Relaxed structures from a DFT study of HfCp2Me2 adsorbed on amorphous Si3N4 with 4.3 NH2 and 4.3 NH per nm²

They can include metastable forms and reference structures, such as a clean host or a free molecule. Learned potentials proposed many of the starting structures, and made any amorphous part.

A slab (C12H44HfN46Si31), relaxed in r2SCAN+rVV10 with the first 39 atoms held:
134
Lattice="10.7284 0 0 0.5929 10.8538 0 0 0 30" pbc="T T F"
H 2.188 4.547 5
H 5.754 2.33 5.18
H 10.494 4.261 5.169
H 3.997 7.335 5.398
H 6.981 8.052 5.417
H 3.483 2.948 5.589
H 6.258 10.457 5.727
H 5.228 4.859 5.786
Si 1.007 4.577 5.898
H 1.956 8.568 6.009
H 10.335 1.802 6.179
N 3.734 6.919 6.282
Si 5.192 1.868 6.478
N 3.711 2.662 6.536
N 8.811 6.255 6.483
H 2.967 10.382 6.474
N 5.474 0.144 6.553
H 8.732 0.884 6.606
H 11.187 8.916 6.608
N 0.959 6.191 6.706
Si 7.428 7.49 6.714
N 8.138 0.096 6.828
Si 4.791 5.75 6.882
Si 2.231 7.385 6.867
N 10.335 8.554 7.019
N 1.193 3.546 7.276
Si 10.277 6.88 7.401
N 3.258 10.443 7.433
Si 10.619 2.415 7.501
N 6.178 6.616 7.522
Si 6.697 0.455 7.707
N 6.376 2.136 7.84
Si 2.889 3.427 7.774
Si 9.291 9.658 7.783
Si 8.696 4.95 7.914
N 7.897 8.588 7.904
N 9.094 3.269 7.985
N 3.942 4.813 8.137
N 2.371 7.853 8.543
Si 2.264 0.795 8.616
N 0.543 1.141 8.56
Si 3.484 9.261 8.629
Si 7.496 3.029 8.839
N 9.799 5.964 8.789
N 7.275 4.742 8.895
N 3.078 2.262 8.998
N 4.977 8.621 8.994
Si 6.634 8.919 9.035
Si 6.421 6.2 9.218
N 7.102 10.531 9.341
N 9.648 10.53 9.307
Si 3.919 5.094 9.824
N 3.429 10.558 9.806
Si 10.529 0.268 9.893
Si 1.965 7.071 10.102
N 7.02 7.597 10.108
N 2.295 5.347 10.273
N 5.011 6.281 10.254
N 7.787 2.456 10.457
Si 10.037 5.745 10.45
Si 8.43 10.338 10.499
Si 3.655 2.446 10.623
N 4.635 3.79 10.597
Si 4.705 7.946 10.615
N 0.974 9.678 10.591
N 10.525 4.112 10.823
N 0.384 7.052 10.763
N 3.035 7.997 11.142
N 4.742 1.264 11.236
N 10.48 1.355 11.268
Si 9.431 2.771 11.272
N 8.97 8.862 11.341
Si 4.374 10.706 11.264
Si 1.461 4.26 11.388
Si 10.642 8.581 11.41
Si 6.451 1.762 11.541
H 5.098 4.01 11.472
N 8.726 6.03 11.517
Si 7.928 7.52 11.537
N 2.224 2.699 11.582
N 5.239 9.274 11.605
Si 2.14 9.375 11.84
N 7.383 0.374 11.889
Si 1.267 1.402 12.227
H 8.568 5.32 12.225
N 2.94 10.84 12.312
H 5.887 9.162 12.377
H 7.892 10.675 12.729
N 6.199 2.829 12.842
N 9.006 3.208 12.903
N 0.841 8.842 12.864
N 1.566 4.969 12.965
N 7.084 7.73 13.038
H 1.142 5.882 13.069
H 6.892 3.469 13.192
H 6.38 7.06 13.319
H 8.537 2.474 13.422
H 5.376 2.765 13.418
H 9.851 3.433 13.42
H 4.949 5.414 13.603
H 1.254 4.35 13.705
H 3.235 7.094 13.676
H 0.934 8.241 13.668
N 0.789 1.828 13.84
H 7.685 7.915 13.831
H 10.717 1.298 14.166
H 1.541 1.664 14.501
C 5.126 5.094 14.62
H 4.522 9.251 14.623
C 3.133 7.519 14.664
H 7.246 5.658 15.02
H 3.163 4.195 15.138
C 3.799 8.659 15.163
C 4.174 4.426 15.433
C 6.328 5.199 15.356
H 1.634 6.169 15.62
C 2.277 7.034 15.69
H 6.725 8.456 15.766
Hf 4.589 6.65 16.479
C 3.364 8.876 16.491
C 6.114 4.62 16.626
C 4.789 4.135 16.671
C 6.406 7.95 16.684
C 2.416 7.883 16.813
H 7.271 7.409 17.08
H 3.718 9.652 17.153
H 6.828 4.587 17.435
H 6.162 8.748 17.396
H 4.321 3.657 17.518
H 1.91 7.771 17.759
C 4.22 6.366 18.671
H 3.329 5.776 18.914
H 5.071 5.859 19.139
H 4.1 7.336 19.164
